Simulation summary

crystal  system  method  remark  result
hydroxylated monoclinic HfO2(-111), with 2.3 terminal OH and 2.3 bridging OH per nm²  surface O atom (bonded to Hf, and to W of the adsorbate; 0.2 Å above the adsorbate-free surface's top heavy atom) beside reacted WCl6 (split into Cl5W (on Hf and O) and Cl (on Hf)), coverage 0.76 per nm²  r2SCAN+rVV10  other products may be lower  O-Hf bond distance 2.17 Å; O–W bond length to the adsorbate 1.76 Å
hexagonal lanthanum oxide  (O_i–Hf_La) defect complex, in the -1 charge state, C3 site symmetry (approximately C3v)  PBEsol at r2SCAN's lattice  the structure may be metastable in r2SCAN  O–Hf bond length at the defect 1.945 Å